Task: estimate the r2SCAN+rVV10 result for VBSeS3 (space group C2/m).
Answer: volume 18 Å³ per atom

Q: What does r2SCAN give for LiCa2CuSeS2 (space group R3m)?
A: The computed band gap is 1.7 eV.

Q: What does r2SCAN give for Ir2O3F (space group P-1)?
A: The formation energy is -1.0 eV per atom.

Q: What does r2SCAN+rVV10 give for the (111) surface of Zn2BeIn4Te9 (space group C2)?
A: The surface energy is 0.5 J/m².

Q: What does r2SCAN+rVV10 give for Mn2Au3Sb3 (space group P3_1)?
A: The volume is 23 Å³ per atom.

Task: estimate the r2SCAN result for SrNbVO6 (space group Pna2_1).
Answer: volume 13 Å³ per atom

Task: estimate the r2SCAN+U result for Ti3SiO6 (space group P2_12_12_1).
Answer: volume 11 Å³ per atom

Task: estimate the r2SCAN+rVV10 result for Mg2O(CN2) (space group C2/m).
Answer: computed least direct gap 4.75 eV